Simulation summary

* diamond-cubic Ge in Fd-3m, interstitial Ag: r2SCAN Q_Bader(Ag), q = +1 0.12 e